Calculated properties

## Co at the coincidence interface of Cu(111) with Ti-terminated TiN(111), one solute atom per 0.66 nm², matched at 4:3 surface cells, rotated by 30°, TiN strained by -2.4% and -2.4%
GGA-PBEsol results
remark: the same calculation in r2SCAN missed its lab check; an idealized interface, with no sites tried inside the TiN; the conductor would break within itself first
ΔW_sep per solute atom (Rice-Wang), solute on the Cu fracture surface, negative for embrittlement: 0.51 eV

## attack of aqueous F⁻, accompanied by NH4⁺, that breaks the Si–Si bond of the Si cluster model Si(SiH3)F2-SiH3, with 3 extra water molecules treated explicitly, 1 mol L⁻¹ preassembled etchant, via an associative pathway
DLPNO-CCSD(T)/CBS//B3LYP-D4 plus ωB97M-V/SMD solvation results
remark: this method missed its lab check
reactant-complex free energy at 25 °C, referenced to the free reactants: 30.4 kJ mol⁻¹
relative Gibbs energy of intermediate 1 (adduct, 25 °C, separated reactants = 0): -4.7 kJ mol⁻¹
Gibbs energy of the second transition state relative to the separated reactants (Si-O forms and Si-Si breaks, 25 °C): 58.8 kJ/mol
Gibbs energy of the 2nd intermediate with respect to the infinitely separated reactants at 25 °C (bond ruptured, new group attached to the centre): 55.5 kJ mol⁻¹
ΔGPC relative to isolated reactants (T = 25 °C): -123.6 kJ mol⁻¹

## gaseous GeCl3(NCO), name: trichloro(isocyanato)germane
ωB97X-D3(BJ) results
distance between the central Ge atom and a coordinating Cl atom: 2.114 Å
d(Ge–N): 1.801 Å
Cl–Ge–Cl angle: 110 degrees
Cl-Ge-N bond angle (min.): 109 degrees
widest angle at germanium between Ge–Cl and Ge–N bonds: 110 degrees

## gas-phase addition reaction of MoO2F2 with SiH4 giving Mo(SiH3O)(OH)F2
transition-state theory with Eckart tunneling on ωB97M-V//ωB97X-D3(BJ) results
remark: not checked against measurements; needs a change of spin, so may be far slower; may be far slower at low pressure; a path in another spin may be far faster
log10(k∞/cm³ molecule⁻¹ s⁻¹) at 100 °C on the singlet surface: -37.6
log10(k∞/cm³ molecule⁻¹ s⁻¹) at 200 °C on the singlet surface: -32.6
log10(k∞/cm³ molecule⁻¹ s⁻¹) at 300 °C on the singlet surface: -29.2
log10(k∞/cm³ molecule⁻¹ s⁻¹) at 400 °C on the singlet surface: -26.8